DFT results

r²SCAN run on CaAuSi (P-6m2), no spin finished: density ρ = 6.72 g/cc, E_coh per atom = 4.11 eV/atom, density of states at the Fermi level = 0.388 per eV per atom
r²SCAN+D4 run on Hf2N2IBr (P21/m) finished: total magnetic moment per atom = 0.00 μB/atom
r²SCAN+rVV10 run on 2H-YCuO2 (P63/mmc) finished: density ρ = 5.04 g/cc, decomposition energy (negative if stable) = 35 meV/atom, E_coh per atom = 6.14 eV/atom
HSE06 run on SnInF3 (P4/nmm, tetragonal) finished: calculated minimum direct band gap = 4.08 eV
PBE run on B2 RuSi finished: heat of formation = -0.63 eV/atom [experiment: RuSi (phase not stated): formation enthalpy -84.5 kJ/mol (298 K)]
PBE run on LiBaPdGe (P21/m), (100) surface finished: electron work function = 2.55 eV
r²SCAN+rVV10 run on Rh7Si6Te8 (P2_1/c, monoclinic) finished: mean atomic volume = 19.4 A^3/atom
PBE run on Os4ThCsP4 (P4/mmm, tetragonal) finished: density ρ = 10.13 g/cc, decomposition energy (negative if stable) = 61 meV/atom, E_coh per atom = 6.00 eV/atom, density of states at the Fermi level = 0.61 per eV per atom
PBE run on CaYPd2 (Fm-3m) finished: heat of formation = -0.78 eV/atom
r²SCAN+rVV10 run on Ac3SbSe3 (Pnma, orthorhombic) finished: mean atomic volume = 34.6 A^3/atom
r²SCAN+rVV10 run on Ra3In2O5I2 (I4/mmm) finished: density ρ = 7.59 g/cc, decomposition energy (negative if stable) = 13 meV/atom, E_coh per atom = 4.54 eV/atom
drift-diffusion with the PBEsol/HSE06 barrier run on HKMG stack (TiN gate, 2.3 nm HfO2 HK, 0.5 nm SiO2 IL, O plane containing 3 N) finished: gate voltage at threshold = -0.0359 V
r²SCAN run on Na4CO4 (C2/c, monoclinic) finished: total magnetic moment per atom = 0.00 μB/atom
r²SCAN+rVV10 run on YP2 (P21/c) finished: heat of formation = -1.23 eV/atom
r²SCAN run on Sn2MgCaO6 (R3, rhombohedral) finished: heat of formation = -2.36 eV/atom
r²SCAN run on MnMg2LiH6 (R-3, rhombohedral), no spin finished: mean atomic volume = 7.4 A^3/atom
r²SCAN+rVV10 run on CuPbI3 (P-3m1, trigonal) finished: density ρ = 6.13 g/cc, E_coh per atom = 2.80 eV/atom
r²SCAN run on LuYPd2 (Fm-3m), (110) surface finished: electron work function = 3.31 eV
HSE06 run on Pb2MgTeO6 (Fm-3m) finished: calculated minimum direct band gap = 4.22 eV
PBE run on LaRh3Si (Pm-3m) finished: density ρ = 8.49 g/cc, decomposition energy (negative if stable) = 179 meV/atom, E_coh per atom = 5.86 eV/atom, density of states at the Fermi level = 0.09 per eV per atom
PBE run on B2 ZnLa(110) surface finished: electron work function = 2.96 eV
r²SCAN+rVV10 run on Pb2KCl5 (I4/mcm, tetragonal) finished: density ρ = 4.89 g/cc, decomposition energy (negative if stable) = 13 meV/atom, E_coh per atom = 3.39 eV/atom [experiment: Pb2KCl5 (monoclinic, P21/c): density 4.63 g/cm³]
RPBE run on NiEuP(10-11) surface (P-6m2, hexagonal) finished: ΔE_C (RPBE) = 2.66 eV, ΔE_O (RPBE) = -1.18 eV, ΔE_C* − ΔE_O* (RPBE) = 3.84 eV
r²SCAN+rVV10 run on MgSiI4 (P2/c, monoclinic) finished: heat of formation = -0.63 eV/atom